compound & space group & system & theory & remark & result & measured \\
\hline
YCu$_{4}$Zn$_{2}$ & I4/mmm & - & DFT-LDA & - & lowest optical phonon frequency at Γ (imaginary shown as negative) 118.9 cm-1 & - \\
Mo$_{2}$BSi & P6$_{3}$/mmc & - & r2SCAN meta-GGA & - & cell volume per atom 13 Å3/atom & - \\
SrCaNCl & R-3m & - & r²SCAN+D4 & - & lowest optical phonon frequency at Γ (imaginary shown as negative) 55.81 cm-1; orientationally averaged electronic relative permittivity ε$_{r}$,∞ 4.325; directionally averaged long-wavelength refractive index 2.080; birefringence Δn (n$_{e}$ − n$_{o}$) -0.089 & - \\
Mg2Zn3O5 & R-3m & - & BLYP & - & theoretical minimum direct band gap 2.357 eV & Zn0.6Mg0.4O (alloy, wurtzite, P63mc): optical gap = 4.35 eV (film, 298 K, direct-gap plot, excitonic edge, barrier layer, optical transmittance) \\
Ba2OsBiO6 & R-3 & +1.5% uniaxial strain along [1-100] & GGA-PBEsol & not the ground state; without LO-TO splitting & highest Γ-point phonon frequency 710 cm-1 & - \\
Ba4Se2BrCl3 & Cm & - & r2SCAN meta-GGA & - & cell volume per atom 35 Å3/atom & - \\
Hg2SSe & I-42d & - & r2SCAN meta-GGA & - & crystal density 7.630 g/cm^3; mean distance to the closest neighbouring atom 2.601 Å; a 6.067 Å; lattice constant c 12.11 Å; mean bond length between the Hg site and its 4 nearest neighbours 2.627 Å & - \\
Rb$_{4}$NbO$_{4}$ & C2/m & - & DFT-LDA & doubtful: it includes the strain energy of another functional's geometry & ΔH$_{f}$ -1.8 eV per atom & - \\
SrCaHgP2 & Cmc21 & - & PET-MAD-S 1.6 (machine-learned potential) & - & ΔH$_{f}$ -1.0 eV per atom & - \\
PdIrGe & P6$_{3}$mc & - & GGA-PBEsol & - & elastic stiffness coefficient c$_{33}$ 164.7 GPa; elastic stiffness coefficient c$_{44}$ 63.67 GPa; free-carrier plasma energy averaged over all directions 5.468 eV; unscreened plasma energy in the basal plane 6.056 eV; Drude plasma energy ħω_p along the c axis 4.042 eV; ⟨ρλ⟩ (orientational average) 12.46 10⁻¹⁶ Ω m² & - \\
Pd$_{3}$AlGa$_{2}$O$_{6}$ & C2/m & - & r2SCAN meta-GGA & - & cell volume per atom 11 Å3/atom & - \\
BaHgAsH & P4/nmm & -0.5% equibiaxial strain in (001) & DFT-LDA & - & cell volume per atom 21 Å3/atom & - \\
Ca$_{2}$MgNAs & P4/mmm & - & HSE06 hybrid DFT & - & ΔH$_{f}$ -1.1 eV per atom & - \\
GaAl3P3Sb & Cm & - & HISS & - & lowest optical phonon frequency at Γ (imaginary shown as negative) 71.97 cm-1 & - \\
ordered KLi$_{2}$As$_{0.5}$Sb$_{0.5}$ & Pmm2 & - & WC & - & effective mass of electrons 0.21 m_e & - \\
CaYCu$_{2}$Ge$_{2}$ & P$\bar{3}$m1 & - & HSE06 hybrid DFT & - & ΔH$_{f}$ -0.6 eV per atom & - \\